Crystal; Space group; Case; Functional; Density of states within about 0.2 eV of the Fermi energy [states/eV per atom]
TiNb2(001) surface; I4/mmm; d_slab = 9.6 Å; DFT (PBEsol); 1.079